Computed values

Calculations on tetragonal ZnBAlS4 (#82) with LDA yield a directionally averaged hole effective mass (harmonic mean) of 1.028 m_0.